Calculations on Ta [Im-3m, no. 229] (under (123)[-1-11] shear, all other stress components relaxed) with DFT (r2SCAN) (remark: past the first instability in r2SCAN) yield a smallest tantalum–tantalum separation at maximum stress between atoms that were neighbours at zero strain of 2.76 angstrom and a maximum Ta-Ta distance at maximum stress among pairs that are neighbors at zero strain of 3.64 angstrom.